Calculated properties

[HSEsol] CsGeCl3 (space group Ama2): magnetization M = 0.00 μB/atom